Simulation summary

crystal	symmetry	method	result
Ce2TeS2	P-3m1	r²SCAN+rVV10	effective mass of electrons in the (001) plane 4.8 mₑ
RbBrO4	Pnma	r2SCAN meta-GGA	m_e* along b 0.78 mₑ; electron effective mass m_e* along the c direction 0.83 mₑ; electron effective mass m_e* along the a direction 0.93 mₑ